Ti5Ru4Ga in P4/mmm
functional: PET-OMat-S (machine-learned potential)
ΔEf: -0.7 eV atom⁻¹

Mg3AlB8 in P6/mmm, neutral V_Al, 48-atom supercell, elemental reference states
functional: MS2
remark: doubtful: it includes the strain energy of another functional's geometry
energy of formation: 1.8 eV

Zr6Ti12O in R-3m, (11-20) face, t_film = 9.0 Å
functional: HISS
remark: doubtful: it includes the strain energy of another functional's geometry
γ_surf: 1.9 J/m^2

MnAuAg in I4mm, (110) face, t_film = 11.8 Å
functional: DFT-HSE06
net spin moment: 1.5 μB/atom

Zr5S2 in P-1, neutral H_i, supercell size: 28 atoms
functional: DFT-HSE06
density of states within about 0.4 eV of the Fermi energy: 0.490 states/eV per atom

Pd2In3 in P-3m1, (11-20) surface, 6.8 Å film
functional: DFT-r2SCAN
work function φ: 4.4 eV

HfTaTi2Se8 in C2/m, atomically thin sheet, 2-layer slab
functional: r2SCAN+D3(BJ)
density of states within about 0.2 eV of the Fermi energy: 0.383 states/eV per atom

LuS2 in C2/m
functional: DFT-r2SCAN
electron band mass: 0.40 m0

La4AgZn3 in P4/mmm, Pd substituting for Ag, 1 in 4
functional: DFT-r2SCAN
lattice parameter a: 3.782 Å
c: 14.84 Å
mean distance between the dopant and its 8 nearest neighbours: 3.204 Å
relative change in volume per atom: -0.938 %

cubic CaSiO3 perovskite
functional: MACE-MPA-0 (machine-learned potential)
vL (polycrystal): 10.46 km s⁻¹
polycrystalline shear wave velocity: 6.416 km s⁻¹
elastic Debye temperature θD: 1001 K
observed: CaSiO3 (wollastonite, P-1): longitudinal speed of sound 7.48 km/s, transverse speed of sound 4.26 km/s, Debye temperature 594 K (from elastic constants)

TiNb3C2N2 in R3m, O_C (next to 3 Nb and 3 Ti), 1/8 substitution
functional: DFT-HSE06
substitution energy E_sub: -2.6 eV

LaLuS3 in Pnma
functional: DFT-r2SCAN
ΔEf: -2.5 eV atom⁻¹

VSiO3 in C2/c, (001) face, t_film = 9.9 Å
functional: DFT-r2SCAN
remark: not the ground state
highest spin moment of any atom: 2.357 μB

Sc3Zn2Ga in P4/mmm
functional: DFT-HSE06
density of states within about 0.2 eV of the Fermi energy: 0.512 states/eV per atom

ScIn6GaN8 in C2/m, neutral V_In (site 1 of 3), supercell size: 32 atoms
functional: DFT-HSE06
calculated widest band gap in the vicinity of the Fermi level: 1.316 eV
calculated gap between the highest occupied and lowest unoccupied levels: 0.000 eV

ZrTi5C6 in C2/m, (010) face, t_film = 13.9 Å
functional: DFT (LDA)
density of states within about 0.2 eV of the Fermi energy: 0.338 states/eV per atom